## Sr₂Pt₇Ga₁₂ (P6̄), Neᵢ
r2SCAN results
effective volume of one added neon atom: 30.8 Å^3
Δμ_tot of the cell upon incorporation of a single Ne atom: 0.00 Bohr magnetons

## PbZrO₃ (Pbam), Neᵢ
r2SCAN results
effective volume of one added neon atom: 23.8 Å^3
Δμ_tot of the cell upon incorporation of a single Ne atom: 0.00 Bohr magnetons